Calculated properties

Cd$_3$Hg$_2$Se$_3$Te$_2$ (space group R3m), pressure: 4 GPa | DFT (PBEsol) | volume: 23 Å³ per atom
CdMgSTe (space group I$\bar{4}$m2), pressure: 4 GPa | PET-OMat-S (machine-learned potential) | volume: 22 Å³ per atom